## gas-phase reaction [Ga(NH2)]2 → 2 Ga(NH2)
a collision-limit estimate on CCSD(T)//PBE0-D3(BJ) results
remark: not checked against measurements
log10(k∞,max/s⁻¹) at 200 °C: 8.9
log10(k∞,max/s⁻¹) at 300 °C: 10.5
log10(k∞,max/s⁻¹) at 400 °C: 11.5

## gas-phase reaction Sc(Me-amd)3 → Sc(Me-amd)2 + Me-amd, Me-amd: N,N'-dimethylacetamidinato
a collision-limit estimate on ωB97M-V//PBE0-D3(BJ) results
remark: not checked against measurements
log10(k∞,max/s⁻¹) at 200 °C: -29.5
log10(k∞,max/s⁻¹) at 300 °C: -20.7
log10(k∞,max/s⁻¹) at 400 °C: -14.6

## gas-phase reaction [Ge(NEtMe)2]2 → 2 Ge(NEtMe)2
a collision-limit estimate on r²SCAN-D4//PBE0-D3(BJ) results
remark: not checked against measurements
log10(k∞,max/s⁻¹) at 200 °C: 12.7

## the gas-phase reaction [BeMe2]2 → 2 BeMe2
a collision-limit estimate on r²SCAN-D4//PBE0-D3(BJ) results
remark: not checked against measurements
log10(k∞,max/s⁻¹) at 200 °C: 9.0
log10(k∞,max/s⁻¹) at 300 °C: 10.5
log10(k∞,max/s⁻¹) at 400 °C: 11.5